Calculated properties

Formula; Space group; Case; Theory; Remark; Result
La3Fe2O10; C2/m, no. 12; -; r²SCAN+U; -; formation energy -2.41 eV/atom
weberite-type Ag2Te2O7; -; n-type carriers; r²SCAN+SOC; The undoped crystal's own electrons and holes change the coefficient by 10 μV/K or more up to 10²⁰ per cm³ at 300 K, up to 10²⁰ at 600 K and up to 10²⁰ at 900 K, and the second set's often at heavier doping and lower temperature too. Those values hang on the overlap, and on giving electrons and holes the same relaxation time. r2SCAN can close a real gap. HSE06 gives these bands a gap of 0.65 eV; "absolute Seebeck coefficient S(T = 600 K) at doping level N = 1e+18 cm⁻³ -82 μV/K; absolute Seebeck coefficient S(T = 600 K) at doping level N = 1e+19 cm⁻³ -82 μV/K; absolute Seebeck coefficient S(T = 600 K) at doping level N = 1e+20 cm⁻³ -82 μV/K; absolute Seebeck coefficient S(T = 600 K) at doping level N = 1e+21 cm⁻³ -37 μV/K"